DFT results

[transition-state theory on optB88-vdW//r2SCAN+rVV10] bare Cu(111), reaction [C6H5S]* + RuO4 → [C6H5S]ORuO3* at a full inhibitor layer of benzenethiol (bound by PhSH → C6H5S* + ½ H2; 5.4 per nm²), less one molecule per cell,, 1.48 nm² cell, gas at 10 Pa (remark: not checked against measurements; from a constrained structure, not a true saddle; the adsorbed precursor is ionized, so this holds only at about one per cell; the rate leaves out the wait in a deeper state, so may be far too fast; the top may be a constrained point on the way into the layer; with estimated vibrations): log10 of the net turnover frequency in s⁻¹ at 150 °C, neglecting competing reactions = -1.3, log10 of the net turnover frequency in s⁻¹ at 250 °C, neglecting competing reactions = -0.9, log10 of the net turnover frequency in s⁻¹ at 350 °C, neglecting competing reactions = -0.8
[transition-state theory on r2SCAN+rVV10] amorphous Si3N4 surface with 4.3 NH2 nm⁻² and 4.3 NH nm⁻², reaction N-[C6H12BO2]* + MoO2Cl2 → N-MoOCl2(O[C6H12BO2])* at a full inhibitor layer of pinacolborane (bound by HBpin + H* → BC6H12O2* + H2; 1.7 per nm²), less one molecule per cell,, 1.16 nm² cell, gas at 10 Pa (remark: not checked against measurements; its edge-sharing tetrahedra may be unusually reactive; one patch of a glass that a learned potential made; the product can fall back, so it assumes a further step that takes 1 s; the slab has a lower form; with estimated vibrations): log10 of the net turnover frequency in s⁻¹ at 250 °C, neglecting competing reactions = -8.3, log10 of the net turnover frequency in s⁻¹ at 400 °C, neglecting competing reactions = -5.7, log10 of the net turnover frequency in s⁻¹ at 550 °C, neglecting competing reactions = -6.2
[transition-state theory on ωB97M-V//r2SCAN+rVV10] amorphous Al2O3 with 7.2 OH per nm², reaction O-H* + Si3H8 → O-SiH2(SiH3)* + SiH4, 1.11 nm² cell, gas at 10 Pa (remark: r2SCAN+rVV10 missed its lab check on sticking probabilities; a higher saddle may lie on the way; includes a surface proton's move; one patch of a glass that a learned potential made; other bonds change too; the slab has a lower form; with estimated vibrations): log10 of the net turnover frequency in s⁻¹ at 150 °C, neglecting competing reactions = -4.5, log10 of the net turnover frequency in s⁻¹ at 250 °C, neglecting competing reactions = -3.9, log10 of the net turnover frequency in s⁻¹ at 350 °C, neglecting competing reactions = -3.5, log10 of the net turnover frequency in s⁻¹ at 450 °C, neglecting competing reactions = -3.2
[transition-state theory on r2SCAN+rVV10] clean Ru(0001), reaction Ti(NMe2)4 → Ti(NMe2)3* + NMe2* (Ti(NMe2)4 = tetrakis(dimethylamido)titanium) at a full inhibitor layer of butanethiol (bound by BuSH → C4H9S* + ½ H2; 5.7 per nm²), 1.57 nm² cell, gas at 10 Pa (remark: not checked against measurements; a surface atom is drawn up, over an unknown barrier; from a constrained structure, not a true saddle; the final products' energy is unknown; the top may be a constrained point on the way into the layer; with estimated vibrations): log10 of the net turnover frequency in s⁻¹ at 150 °C, neglecting competing reactions = -89.6, log10 of the net turnover frequency in s⁻¹ at 250 °C, neglecting competing reactions = -73.8, log10 of the net turnover frequency in s⁻¹ at 350 °C, neglecting competing reactions = -63.0
[transition-state theory on rev-vdW-DF2//r2SCAN+rVV10] non-crystalline TiO2 with 4.1 surface OH groups per square nanometer, reaction Ru(tmm)(CO)3 → Ru(tmm)(CO)2* + CO (Ru(tmm)(CO)3 = tricarbonyl(trimethylenemethane)ruthenium) at a full inhibitor layer of aniline (bound by aniline + OH* → C6H6N* + H2O; 2.7 per nm²), less one molecule per cell,, 1.46 nm² cell, gas at 10 Pa (remark: not checked against measurements; an unconfirmed saddle; one patch of a glass that a learned potential made; with estimated vibrations): log10 of the net turnover frequency in s⁻¹ at 150 °C, neglecting competing reactions = -13.2, log10 of the net turnover frequency in s⁻¹ at 250 °C, neglecting competing reactions = -10.9, log10 of the net turnover frequency in s⁻¹ at 350 °C, neglecting competing reactions = -9.3
[transition-state theory on optB88-vdW//r2SCAN+rVV10] bare W(110), reaction EtOH → C2H5O* + H* (by C-H scission; EtOH = ethanol), 1.13 nm² cell, gas at 10 Pa (remark: r2SCAN+rVV10 missed its lab check on sticking probabilities; assumes that the H is carried off; with estimated vibrations): log10 of the net turnover frequency in s⁻¹ at 150 °C, neglecting competing reactions = 4.0, log10 of the net turnover frequency in s⁻¹ at 250 °C, neglecting competing reactions = 3.4, log10 of the net turnover frequency in s⁻¹ at 350 °C, neglecting competing reactions = 3.0, log10 of the net turnover frequency in s⁻¹ at 450 °C, neglecting competing reactions = 2.7
[transition-state theory on r2SCAN+rVV10] amorphous SiO2 with 4.1 OH per nm², reaction O-H* + HfCp(NMe2)3 → O-Hf(C5H5)(NMe2)2* + HNMe2 (HfCp(NMe2)3 = (cyclopentadienyl)tris(dimethylamido)hafnium) at a full inhibitor layer of butyl(dimethylamino)dimethylsilane (bound by SiMe2(nBu)(NMe2) + H* → SiC6H15* + C2H7N; 2.1 per nm²), less one molecule per cell,, 1.45 nm² cell, gas at 10 Pa (remark: not checked against measurements; an unconfirmed saddle; one patch of a glass that a learned potential made; the slab has a lower form; with estimated vibrations): log10 of the net turnover frequency in s⁻¹ at 150 °C, neglecting competing reactions = 4.1, log10 of the net turnover frequency in s⁻¹ at 250 °C, neglecting competing reactions = 4.0, log10 of the net turnover frequency in s⁻¹ at 350 °C, neglecting competing reactions = 3.4
[transition-state theory on r2SCAN+rVV10] amorphous HfO2 with 6.7 OH per nm², reaction OH* + EtOH → OEt* + H2O (EtOH = ethanol), 1.19 nm² cell, gas at 10 Pa (remark: this method missed its lab check on sticking probabilities; one patch of a glass that a learned potential made): log10 of the net turnover frequency in s⁻¹ at 150 °C, neglecting competing reactions = 4.2, log10 of the net turnover frequency in s⁻¹ at 250 °C, neglecting competing reactions = 4.3, log10 of the net turnover frequency in s⁻¹ at 350 °C, neglecting competing reactions = 4.1, log10 of the net turnover frequency in s⁻¹ at 450 °C, neglecting competing reactions = 3.9
[transition-state theory on HSE06-D3(BJ)//r2SCAN+rVV10] clean Si(100)-p(2×2) with buckled dimers, reaction PH3 → PH2* + H*, 1.18 nm² cell, gas at 10 Pa (remark: r2SCAN+rVV10 missed its lab check on sticking probabilities; a by-product's leaving isn't counted; a lower path may exist; the product can fall back, so it assumes a further step that takes 1 s): log10 of the net turnover frequency in s⁻¹ at 150 °C, neglecting competing reactions = 4.6, log10 of the net turnover frequency in s⁻¹ at 250 °C, neglecting competing reactions = 4.6, log10 of the net turnover frequency in s⁻¹ at 350 °C, neglecting competing reactions = 4.5, log10 of the net turnover frequency in s⁻¹ at 450 °C, neglecting competing reactions = 3.7
[transition-state theory on optB88-vdW//r2SCAN+rVV10] clean Mo(110), reaction Mo(CO)6 → Mo(CO)5* + CO* at a full inhibitor layer of 1-octanethiol (bound by OctSH → C8H17S* + ½ H2; 5.9 per nm²), 1.54 nm² cell, gas at 10 Pa (remark: not checked against measurements; from a constrained structure, not a true saddle; the final products' energy is unknown; the inhibitors move aside, over an unknown barrier; the top may be a constrained point on the way into the layer; with estimated vibrations): log10 of the net turnover frequency in s⁻¹ at 150 °C, neglecting competing reactions = -76.1, log10 of the net turnover frequency in s⁻¹ at 250 °C, neglecting competing reactions = -61.7, log10 of the net turnover frequency in s⁻¹ at 350 °C, neglecting competing reactions = -51.8
[transition-state theory on r2SCAN+rVV10] hydroxylated monoclinic ZrO2(-111), with 4.5 bridging OH per nm², reaction O-[C3H9Si]* + MoCl5 → O-MoCl4* + [C3H9Si]Cl at a full inhibitor layer of (dimethylamino)trimethylsilane (bound by SiMe3(NMe2) + H* → SiC3H9* + C2H7N; 3.0 per nm²), less one molecule per cell,, 1.33 nm² cell, gas at 10 Pa (remark: not checked against measurements; an unconfirmed saddle; other bonds change too; with estimated vibrations): log10 of the net turnover frequency in s⁻¹ at 250 °C, neglecting competing reactions = 1.2, log10 of the net turnover frequency in s⁻¹ at 400 °C, neglecting competing reactions = 3.4, log10 of the net turnover frequency in s⁻¹ at 550 °C, neglecting competing reactions = 3.0
[transition-state theory on r2SCAN+rVV10] TiN(111), with a full layer of O in the places of the next N, and H on one O in three, carrying the product of Mo(CO)6 → Mo(CO)5* + CO, reaction Mo(CO)5* + H2 → Mo(CO)5(H2) (which leaves the surface), 0.93 nm² cell, gas at 10 Pa (remark: not checked against measurements; a structure isn't fully relaxed; the precursor's own reaction is doubtful): log10 of the net turnover frequency in s⁻¹ at 150 °C, neglecting competing reactions = -6.2, log10 of the net turnover frequency in s⁻¹ at 250 °C, neglecting competing reactions = -4.2, log10 of the net turnover frequency in s⁻¹ at 350 °C, neglecting competing reactions = -2.9, log10 of the net turnover frequency in s⁻¹ at 450 °C, neglecting competing reactions = -1.9